{"compound": "orthorhombic NiSeS", "space_group": "Pca2₁", "method": "r2SCAN+rVV10", "net spin moment [μ_B/atom]": 0.00}
{"compound": "hexagonal ScWOs₂B₂", "space_group": "P6̄2m", "method": "r2SCAN meta-GGA", "theoretical density [g cm⁻³]": 14.41, "energy relative to competing phases [meV atom⁻¹]": -77, "cohesion energy [eV/atom]": 7.35, "density of states at the Fermi level [per eV per atom]": 0.25}
{"compound": "monoclinic Pd₂Se₃S", "space_group": "P2₁", "method": "HSE06 hybrid DFT", "theoretical VBM–CBM gap [eV]": 0.70}
{"compound": "tetragonal BaMo₂Ge₂", "space_group": "I4/mmm", "method": "r2SCAN meta-GGA", "net spin moment [μ_B/atom]": 0.00}
{"compound": "orthorhombic SrPbZr₂S₆", "space_group": "Pmc2₁", "method": "r2SCAN meta-GGA", "G [GPa]": 37, "E-modulus [GPa]": 96}
{"compound": "CsCl-type rhodium aluminide", "method": "r2SCAN meta-GGA", "volume [Å3/atom]": 13.2}
{"compound": "hexagonal KSnF₅", "space_group": "P6₃/mmc", "method": "DFT (PBE)", "theoretical VBM–CBM gap [eV]": 5.02}
{"compound": "cubic Lu₃SnB", "space_group": "Pm3̄m", "method": "r2SCAN meta-GGA", "volume [Å3/atom]": 22.9}
{"compound": "triclinic Cs₅Ni₂Au₃O₁₀", "space_group": "P1", "method": "r2SCAN+U", "remark": "the magnetic order is undecided", "site magnetic moment (max.) [μ_B]": 0.83, "volume magnetization μ0M [T]": 0.05, "energy of the lowest non-ferromagnetic order relative to the ferromagnetic state [meV per magnetic atom]": 0.0}
{"compound": "triclinic Hg₃Al₂Br₈", "space_group": "P1̄", "method": "r2SCAN+D4", "net spin moment [μ_B/atom]": 0.00}
{"compound": "hexagonal GdGaAl", "space_group": "P6̄m2", "method": "r2SCAN meta-GGA", "G [GPa]": 54, "E-modulus [GPa]": 129}
{"compound": "tetragonal Mn₂IrGe", "space_group": "P4/mmm", "method": "r2SCAN meta-GGA", "formation enthalpy [eV/atom]": -0.35}